Calculated properties

Within r²SCAN, Ca3AlSi3 (space group Imm2) is found to have a total magnetic moment per atom of 0.0 μB/atom.

Within r²SCAN+rVV10 with HSE06 band edges, ML ZrSe2 in contact with Sc (10-10) (remark: the sheet didn't stay whole; this method failed a lab check: a barrier's change between two contacts, against spectra) is found to have an n-type barrier height of 0.322 eV and a p-type barrier height of 0.720 eV.

V3Sn (100)/ScNbO4 (010) was studied in r²SCAN+rVV10 with HSE06 band edges (remark: this method failed a lab check: a barrier's change between two metals on one substrate), where its n-type barrier height equals 0.921 eV and its p-type barrier height equals 4.21 eV.

P63mc MoN(11-20) on P63/mmc LiNbO2(0001) was studied in r²SCAN+rVV10 with HSE06 band edges (remark: this method failed a lab check: a barrier's change between two metals on one substrate), where its n-type barrier height equals 1.91 eV and its p-type barrier height equals 0.451 eV.